{"compound": "low-density amorphous structure of InGaZnO4 at 4.75 grams per cubic centimetre", "system": "O atom (neighbours Zn at 1.99 Å (which has 3 O), Zn at 2.05 Å (3 O), In at 2.16 Å (5 O), In at 2.17 Å (5 O); 2.8 Å from the defect) at an O vacancy (charge 0; the missing O was bonded to 1 In and 3 Zn; nearest metals Zn at 1.6 Å, In at 1.6 Å, Zn at 2.3 Å, Zn at 3.0 Å and Zn at 3.1 Å), broadened by 1 eV, energy scale aligned to the experimental peak of ZnO", "method": "r²SCAN with half a core hole", "remark": "such values missed their lab check; a learned potential made the glass; includes a lasting rearrangement of the glass", "onset of the O K-edge absorption (where the cross-section reaches 0.25 Mb) [eV]": 531.68, "centroid of the O K-edge absorption (over 528 to 548 eV) [eV]": 538.50, "peak energy of the O K-edge absorption (1st of 3 peaks) [eV]": 533.2, "peak energy of the O K-edge absorption (2nd of 3 peaks) [eV]": 536.1, "peak energy of the O K-edge absorption (3rd of 3 peaks) [eV]": 539.9}